| Formula | Space group | Case | Theory | Remark | Result |
|---|---|---|---|---|---|
| MgLaIrGe2 | I-4m2 | (100) surface, 10.4 Å film | PBEsol | - | density of states within about 0.2 eV of the Fermi level 0.580 states/eV per atom |
| Hf2ZrC3 | I4/mmm | (100) surface, 9.8 Å film | optB88-vdW | - | density of states within about 0.2 eV of the Fermi level 0.320 states/eV per atom |
| BaSr4Ca8(100) slab | C2/m, No. 12 | d_slab = 18.9 Å | r2SCAN | - | density of states within about 0.2 eV of the Fermi level 1.315 states/eV per atom |
| ZrTiSe2Te2 | P2/m, No. 10 | 2D form, 3-layer | HSE06+D3(BJ) | - | density of states within about 0.2 eV of the Fermi level 0.119 states/eV per atom |
| Pt4Ag(101) slab | I4/m, No. 87 | d_slab = 9.9 Å | PBEsol | - | density of states within about 0.2 eV of the Fermi level 1.551 states/eV per atom |
| FeRh2Al3(110) slab | P4/mmm, No. 123 | d_slab = 8.3 Å | r2SCAN | - | density of states within about 0.2 eV of the Fermi level 0.541 states/eV per atom; spin polarisation near the Fermi level -30.49 %; largest spin moment on one atom 2.468 μB |
| Cu8Al | I4/mmm, No. 139 | - | HSE06 | - | density of states within about 0.2 eV of the Fermi level 0.246 states/eV per atom |
| Co5Pt6Cu | - | (010)-oriented film, ~11 Å slab cut parallel to the {110} planes of the tetragonal parent structure | PBEsol | - | density of states within about 0.2 eV of the Fermi level 1.173 states/eV per atom; spin polarisation near the Fermi level -64.23 %; largest spin moment on one atom 2.063 μB |
| LiTiTe2(11-20) slab | P-3m1, No. 164 | d_slab = 9.7 Å | LDA | - | density of states within about 0.2 eV of the Fermi level 0.587 states/eV per atom; spin polarisation near the Fermi level 19.64 %; largest spin moment on one atom 0.252 μB |
| V2CuGa(010) slab | P21/m, No. 11 | d_slab = 7.8 Å | HISS | - | density of states within about 0.2 eV of the Fermi level 0.461 states/eV per atom |
| Hf6CuTe2(10-10) slab | P-62m, No. 189 | d_slab = 13.0 Å | r2SCAN | - | density of states within about 0.2 eV of the Fermi level 0.951 states/eV per atom |
| TaMo3C2N2(11-20) slab | P-6m2, No. 187 | d_slab = 5.8 Å | optB88-vdW | - | density of states within about 0.2 eV of the Fermi level 0.648 states/eV per atom |
| HfZrSbAs(11-20) slab | P-3m1, No. 164 | d_slab = 9.7 Å | PBEsol | - | density of states within about 0.2 eV of the Fermi level 0.529 states/eV per atom |
| CeSbTe(001) slab | P4/nmm, No. 129 | d_slab = 9.0 Å | PBEsol | - | density of states within about 0.2 eV of the Fermi level 3.239 states/eV per atom; spin polarisation near the Fermi level 88.93 %; largest spin moment on one atom 0.646 μB |
| Ti2RuNi2Al5(101) slab | P4/mmm, No. 123 | d_slab = 8.6 Å | r2SCAN+rVV10 | - | density of states within about 0.2 eV of the Fermi level 0.705 states/eV per atom |
| Fe2Pd8Ag(100) slab | C2/m, No. 12 | d_slab = 13.2 Å | r2SCAN | - | density of states within about 0.2 eV of the Fermi level 0.562 states/eV per atom; spin polarisation near the Fermi level -44.45 % |
| NiAgIn2 | Imm2, No. 44 | - | LDA | - | density of states within about 0.2 eV of the Fermi level 0.445 states/eV per atom; mean Fermi velocity 7.280 10⁵ m/s |
| Ta3Mo(100) slab | I4/mmm, No. 139 | d_slab = 11.5 Å | MVS | - | density of states within about 0.2 eV of the Fermi level 1.048 states/eV per atom |
| FePt4Pd | - | (101)-oriented film, film thickness ~11 Å | HSE12s | - | density of states within about 0.2 eV of the Fermi level 0.437 states/eV per atom; spin polarisation near the Fermi level -19.97 %; largest spin moment on one atom 3.901 μB |
| HfIr8(110) slab | I4/mmm, No. 139 | d_slab = 11.6 Å | r2SCAN+SOC | - | density of states within about 0.2 eV of the Fermi level 1.195 states/eV per atom |
| YAuBi2(101) slab | P4/nmm, No. 129 | d_slab = 8.3 Å | PBEsol | - | density of states within about 0.2 eV of the Fermi level 0.495 states/eV per atom |
| Zr3TaSe8 | R-3m, No. 166 | 2D form, 1 layer thick | HSE06+D3(BJ) | - | density of states within about 0.2 eV of the Fermi level 0.334 states/eV per atom |
| CaIr4Si2(001) slab | P42/mnm, No. 136 | d_slab = 9.6 Å | PBEsol | - | density of states within about 0.2 eV of the Fermi level 0.768 states/eV per atom |
| TaNi4Al5(110) slab | P4/mmm, No. 123 | d_slab = 4.0 Å | r2SCAN | doubtful | density of states within about 0.2 eV of the Fermi level 0.540 states/eV per atom |